Simulation summary

the reaction cyclo[C(CH2CH3)(O)CCHCHCH]* + O* → cyclo[C(CH2CH3)(O)CCCHCH]* + OH* on Ru(10-15) was studied in harmonic transition-state theory on RPBE//rev-vdW-DF2, where its log10(k_f/s⁻¹) at 200 °C, per site at unit coverages equals -2.6, its log10(k_f/s⁻¹) at 300 °C, per site at unit coverages equals 0.2, its log10(k_f/s⁻¹) at 400 °C, per site at unit coverages equals 2.2 and its log10 of the reverse reaction rate per site in s⁻¹ at unit coverages and 300 °C equals 0.1.
Within ωB97M-V/SMD//B3LYP-D4, the fourth transition state in the aqueous cleavage of the Si-N bond of Si(NH2)2F-NHSiH3 (a cluster model of silicon nitride) by two HF (3 further explicit waters, etchant at 1 mol/L, its parts already together, associative path; at this point: 2 H transfers) is found to have a bond order (Wiberg) of the Si–N linkage to the departing fragment of 0.46, an intrinsic atomic orbital partial charge on the central silicon atom of 1.89 e and an IAO charge q(N) of the leaving atom of -0.96 e.
e + GeH2Br2 → H + GeHBr2+ + 2e (dissociative ionization, gas phase) was studied in PBE0-D3(BJ)//ωB97X-D3(BJ) (remark: not checked against measurements), where its 0 K thermochemical limit for the reaction equals 11.14 eV.
Pt_4/ZnO(10-10) (wurtzite, bare surface) (unreacted with the surface) was studied in DFT-PBEsol (remark: the same calculation in r2SCAN+rVV10 missed its lab check; rests on an intact structure that is metastable against reacting with the surface; the flat form isn't level), where its energy of the heaped or upright form less the flat-lying form equals -0.03 eV.
hydrogen interstitial defect in a-Ga-Zn-O, Ga/Zn = 2/1 (168-atom sample no. 8) was studied in HISS + transition-state theory with r2SCAN prefactors (remark: a learned potential made the glass; the activation energy is too high, to judge by measurements), where its common logarithm of the defect's effective diffusion coefficient in cm² s⁻¹, 100 °C, E_F = E_C, trapping at charge -1 included equals -28.7, its common logarithm of the defect's effective diffusion coefficient in cm² s⁻¹, 200 °C, E_F = E_C, trapping at charge -1 included equals -22.7, its common logarithm of the defect's effective diffusion coefficient in cm² s⁻¹, 300 °C, E_F = E_C, trapping at charge -1 included equals -18.9 and its common logarithm of the defect's effective diffusion coefficient in cm² s⁻¹, 400 °C, E_F = E_C, trapping at charge -1 included equals -16.3.
one chlorine atom introduced into the amorphous Ta36Si14N50 structure (mean over cells, without zero-point energy) was studied in DFT-r2SCAN (remark: not checked against measurements; leaves out a cell with no converged saddle; for H in metallic glasses such barriers are mostly above the measured ones; a learned potential made the glass), where its activation energy Q_p for permeation from gaseous Cl2 on a per-atom basis equals 3.84 eV.
the gas-phase reaction AlH(CH3)F → AlHF + CH3 was studied in optB88-vdW//PBE0-D3(BJ) (remark: not checked against measurements), where its heat of reaction, ΔH, at 298 K equals 327.1 kJ/mol.
Within DFT-HSE06, tellurium-site sulfur (STe) in monoclinic arsenic telluride (on the 4i site with 3 As neighbours at a mean 2.82 Å) (remark: this charge state isn't settled) is found to have a nearest-neighbour distance d_NN of S (neighbour: As), charge 0 of 2.18 Å, a displacement of S from the lattice site in charge state 0 of 0.41 Å, a nearest-neighbour distance d_NN of S (neighbour: As), charge -2 of 2.30 Å and a displacement of S from the lattice site in charge state -2 of 0.40 Å.
The reaction tBuCOOH → O2CtBu* + H* (by O-H scission, opening one of the surface's Si-O bonds; tBuCOOH = pivalic acid) on SiOCH, modeled as methylated amorphous SiO2 with 2.8 Si-CH3 and 1.4 OH per nm² (1.45 nm² cell, gas at 10 Pa) was studied in transition-state theory on HSE06-D3(BJ)//r2SCAN+rVV10 (remark: r2SCAN+rVV10 missed its lab check on sticking probabilities; one patch of a glass that a learned potential made; the product can fall back, so it assumes a further step that takes 1 s; the slab may have a lower form; with estimated vibrations), where its log10(r_net / s⁻¹) per site at 150 °C, competing reactions neglected equals -5.9, its log10(r_net / s⁻¹) per site at 250 °C, competing reactions neglected equals -7.3, its log10(r_net / s⁻¹) per site at 350 °C, competing reactions neglected equals -8.4 and its log10(r_net / s⁻¹) per site at 450 °C, competing reactions neglected equals -9.2.
Within ωB97X-D3(BJ), the gas-phase oxidative addition Ir(C2H4)(acac) + SiH4 → IrH(C2H4)(SiH3)(acac) (acac: acetylacetonate) is found to have a r(Si···H) in the product (cleaved bond) of 2.00 Å, a Mayer bond order of the broken Si-H bond in the product of 0.24, a r_Ir–Si (new bond, product geometry) of 2.29 Å, a product Mayer bond order for the newly created Ir–Si bond of 1.02, a r_Ir–H (new bond, product geometry) of 1.58 Å and a product Mayer bond order for the newly created Ir–H bond of 0.74.
Within PBEsol ΔSCF on r2SCAN+rVV10 geometries, a surface Ti atom (bonded to 5 N, and to Si of the adsorbate; level with the adsorbate-free surface's top heavy atom) beside reacted SiH2Cl2 (split into ClH2Si (on Ti) and Cl (on Ti)) on clean (100) surface of TiN (coverage 0.86 per nm²) (remark: its lab check passed, but had no case like this; its calibration, in a metal, may not carry over; other products may be lower) is found to have an E_B(Ti 2p3/2) (E_F = 0, calibrated to one experimental line) of 454.74 eV.
Within DFT-HSE06, Pca2₁ Hf0.5Zr0.5O2 with In on 6.25% and Ta on 6.25% of the cation sites (stress-free, one quasi-random Hf14Zr14In2Ta2O64 cell) (remark: not checked against measurements) is found to have a one third of the trace of the optical dielectric tensor of 4.57.
the gas-phase dissociative ionization e⁻ + n-C5H12 → nPr⁺ (rearranged) + C2H5 + 2 e⁻ (parent molecule: pentane) was studied in ωB97M-V//ωB97X-D3(BJ), where its 0 K thermochemical limit for the reaction equals 10.79 eV.
Within r2SCAN+rVV10, substitutional As on the Se site in freestanding 1T-ZrSe2 monolayer (remark: depends on the cell's size; such values missed their lab check) is found to have a (+2/+1) thermodynamic transition level above the valence band edge of -0.31 eV, a (+2/+1) thermodynamic transition level below the conduction band edge of 1.15 eV and a (+2/+1) charge transition level relative to the vacuum level of -6.30 eV.
Within ωB97M-V//PBE0-D3(BJ), the gas-phase reaction FeCp(SiH3)(CO)2 → FeCp(SiH3)(CO) + CO (remark: this method missed its lab check; unsure, as CCSD(T) disagrees; a ground state's spin is unsure) is found to have a BDE at 298 K of 164.0 kJ/mol, a reaction Gibbs energy, Δ_rG, at T = 298 K and p = 1 bar of 107 kJ/mol, a reaction Gibbs energy, Δ_rG, at T = 500 K and p = 1 bar of 69 kJ/mol and a reaction Gibbs energy, Δ_rG, at T = 700 K and p = 1 bar of 32 kJ/mol.
Within r2SCAN+rVV10, a theta-Al2O3 (100) slab model (space group C2/m, 6 cation layers, no substrate) (indexed on a 11.8 × 2.9 × 5.6 Å cell, 2×1 cell, with 2 × (O replaced by NH) on each face per 33 Å² cell) (remark: the same calculation in HSE06 missed its lab check; sensitive to the arrangement of H; the k-mesh can miss a band edge) is found to have a depth of the bulk valence band maximum below the average of the two surface vacuum levels of 5.81 eV.
Within ωB97M-V without VV10//ωB97X-D3(BJ), gaseous SnFBr (name: bromofluorotin) (remark: not checked against measurements) is found to have an average static electronic dipole polarizability of 9.30 Å³.
A Ga atom (bonded to 4 O; 3.95 Å from the defect) at an O vacancy (charge +2; the missing O was bonded to 2 Ga and 1 Zn; nearest metals Zn at 1.9 Å, Ga at 2.2 Å, Zn at 2.5 Å, Zn at 2.6 Å and Ga at 2.9 Å) in amorphous InGaZnO_x (In/Ga/Zn molar ratio 1/1/2) was studied in HSE06 on r2SCAN geometries (remark: such values missed their lab check; a learned potential made the glass; includes a lasting rearrangement of the glass), where its ⁷¹Ga C_Q equals -10.3 MHz.
e + HfCl4(NH3) → Cl + HfCl3(NH3)+ + 2e (dissociative ionization, gas phase) was studied in ωB97M-V//ωB97X-D3(BJ) (remark: not checked against measurements), where its 0 K thermochemical limit for the reaction equals 11.04 eV.
Within DFT-r2SCAN, Si on C's site near the interface of SiO2 on the polar faces of 4H-SiC (6.4 Å into the 4H-SiC from interface 1, the Si face, (0001), of 4H-SiC against SiO2, at a site bonded to 4 Si) (remark: one site in one model; the same calculation in HSE06 missed its lab check) is found to have a +1/0 CTL referenced to the 4H-SiC VBM of 0.09 eV.
Within DFT-PBEsol, the nitrogen–vacancy pair moving on the oxygen sublattice in bromellite (beryllium oxide) (path: the lowest for long-range travel within one plane, charge +1) (remark: a rival form or path lies close; not checked against measurements) is found to have a minimum eigenvalue of ΔP_ij = P_ij(saddle) − ⟨P_ij(ground state)⟩, averaged over orientations, P being the elastic dipole tensor (positive for expansion) of -7.5 eV, a middle principal value of the elastic dipole difference between the transition state and the orientational average of the ground state, positive for expansion of 2.7 eV and a max. principal value of the migration dipole tensor, transition state minus orientational average of the ground state (> 0 for expansion) of 8.1 eV.
The reaction O-H* + Ru(EtCp)2 → O-Ru(EtCp)* + EtCpH (Ru(EtCp)2 = bis(ethylcyclopentadienyl)ruthenium) on hydroxylated m-ZrO2(-111) with 4.5 bridging OH/nm² (1.33 nm² cell, gas at 10 Pa) was studied in transition-state theory on r2SCAN+rVV10 (remark: this method missed its lab check on sticking probabilities), where its Arrhenius activation energy of the reaction from the adsorbed state at 250 °C equals 1.81 eV, its log10 of the attempt frequency for reaction from the adsorbed state in s⁻¹ at 250 °C equals 12.0, its log10 of the rate constant from the adsorbed state in s⁻¹ at 250 °C equals -5.4, its decadic logarithm of the reverse reaction rate constant, k in s⁻¹, at 250 °C equals 8.1 and its log10 of the reaction probability per surface collision at 250 °C equals -13.8.
The etch step (*Si)SiF3 + HCl(g) → *SiH + SiClF3(g) (HCl breaking the last Si-Si back bond; once the site has reacted with 2 F2) on F-terminated Si(100)-(2×1) (one F per dimer atom) (1.18 nm² cell) was studied in rev-vdW-DF2//r2SCAN+rVV10 (remark: r2SCAN+rVV10 missed its lab check on barriers), where its energy barrier from the adsorbed reactants to the transition state equals 1.57 eV, its ΔE‡ measured from the separated reactants equals 1.43 eV and its overall barrier height (greatest energy of any state above any preceding one, desorption steps included) equals 1.57 eV.
calcium- and zirconium-codoped wurtzite AlN, with 8.33% and 8.33% of cation sites occupied, respectively ((0001) film at -1% biaxial strain, one quasi-random Al40Ca4Zr4N48 cell, single domain) was studied in DFT-r2SCAN (remark: not checked against measurements), where its elastic tensor component C11 equals 339 GPa, its elastic tensor component C12 equals 146 GPa, its elastic tensor component C13 equals 118 GPa, its elastic tensor component C33 equals 311 GPa and its elastic tensor component C44 equals 94 GPa.